DFT results

caesium niobate in P-1 was studied in r2SCAN, where its formation energy per atom equals -2.7 eV atom⁻¹.